Crystal, Symmetry, Theory, Result
YTiTaO6 (yttrium titanium tantalate), No. 7, r2SCAN, density 6.52 g/cm³; energy above competing phases 2 meV/atom; cohesive energy 7.24 eV/atom
EuMg2SbO6, R3, r2SCAN, magnetic moment 0.60 μB per atom
potassium nickel manganese oxide (K2NiMnO4), No. 82, r2SCAN, magnetic moment 0.12 μB per atom
MnO(OH)2 (manganese(IV) oxyhydroxide), No. 1, r2SCAN+rVV10, magnetic moment 0.00 μB per atom
intermetallic LiRh2Ir, No. 44, PBE, magnetic moment 0.00 μB per atom
CaIBr (calcium bromide iodide), No. 148, PBE, volume 55.6 Å³ per atom
Cs2CeAt6, P63mc, r2SCAN+rVV10, volume 48.8 Å³ per atom
MgHfO3, R-3, r2SCANh, calculated band gap 6.54 eV
potassium gold sulfide (KAuS2), No. 12, r2SCAN, formation energy -0.66 eV per atom
intermetallic LiPtSn4, No. 140, r2SCAN, volume 22.0 Å³ per atom
intermetallic TiCoPdAl, No. 216, r2SCAN+rVV10, magnetic moment 0.00 μB per atom
intermetallic Li5Sn, No. 71, r2SCAN, volume 17.7 Å³ per atom
intermetallic Zr2Cu, No. 140, PBE, magnetic moment 0.00 μB per atom
SBr2 (sulfur dibromide), No. 41, r2SCAN+D4, density 3.24 g/cm³; energy above competing phases 137 meV/atom
iron molybdenum fluoride (FeMoF6), No. 148, r2SCAN+U, calculated least direct gap 1.90 eV
SrZrF6 (strontium hexafluorozirconate), No. 67, PBE0, volume 13.9 Å³ per atom